Calculated properties

LAK on r2SCAN geometries run on amorphous In-Ga-Zn-O (In:Ga:Zn = 4:2:3), H atom (of a hydroxyl; nearest O at 0.974 and 2.12 Å; its O has In at 2.14 Å (which has 5 O), In at 2.22 Å (6 O)) at interstitial H (charge -1; as a hydroxyl; nearest metals In at 2.6 Å, In at 2.7 Å, In at 3.0 Å, Zn at 3.0 Å and In at 3.2 Å) (remark: such values missed their lab check, which had only other elements; a learned potential made the glass; metals trap two of the electrons, and in HSE06 such forms are almost never as stable as charge +1) finished: ²H quadrupolar coupling constant (C_Q) = 0.274 MHz, asymmetry η_Q of the quadrupole coupling tensor = 0.02
r²SCAN run on amorphous In-Ga-Zn-O (In:Ga:Zn = 4:1:1), H atom (of a hydroxyl; nearest O at 0.999 and 1.66 Å; its O has In at 2.07 Å (which has 5 O), In at 2.16 Å (6 O)) at interstitial H (charge +1; as a hydroxyl; nearest metals In at 2.7 Å, In at 2.8 Å, In at 2.9 Å, In at 3.0 Å and In at 3.1 Å) (remark: such values missed their lab check, which had only other elements; a learned potential made the glass; includes a lasting rearrangement of the glass) finished: ²H quadrupolar coupling constant (C_Q) = 0.197 MHz, asymmetry η_Q of the quadrupole coupling tensor = 0.04
HSE06 on r2SCAN geometries run on a-InGaZnO₄, H atom (neighbours Ga at 1.63 Å (which has 3 O), Zn at 1.83 Å (4 O); nearest O at 2.58 and 2.66 Å) at an O vacancy holding two H (charge +2; as one H on metal and a hydroxyl; the missing O was bonded to 1 In, 1 Ga and 1 Zn; nearest metals Zn at 1.9 Å, Ga at 2.0 Å, In at 2.5 Å, Ga at 2.7 Å and Ga at 3.1 Å) (remark: such values missed their lab check, which had only other elements; a learned potential made the glass) finished: ²H quadrupolar coupling constant (C_Q) = 0.056 MHz, asymmetry η_Q of the quadrupole coupling tensor = 0.55
LAK on r2SCAN geometries run on amorphous In-Ga-Zn oxide (In:Ga:Zn = 1:2:1), H atom (of a hydroxyl; nearest O at 0.978 and 1.85 Å; its O has Zn at 1.94 Å (which has 4 O), Ga at 1.96 Å (5 O), Zn at 2.23 Å (5 O)) at interstitial H (charge +1; as a hydroxyl; nearest metals Ga at 2.3 Å, Zn at 2.4 Å, Ga at 2.5 Å, Zn at 2.7 Å and Ga at 2.9 Å) (remark: such values missed their lab check, which had only other elements; a learned potential made the glass) finished: ²H quadrupolar coupling constant (C_Q) = 0.256 MHz, asymmetry η_Q of the quadrupole coupling tensor = 0.06